DFT results

We ran one-shot HSE06 on r²SCAN+rVV10 orbitals and geometries on a free-standing (111) film of 6 cation layers cut from monoclinic (P21/c) HfO2 (bare, doped with 2 La for Hf and 1 O vacancy per 49 Å² cell, dopants in the outermost cation layer) (remark: the same calculation in r2SCAN+rVV10 missed its lab check) and found that its energy of segregation from the slab's innermost layers (negative when energetically favourable) is -1.709 eV per La.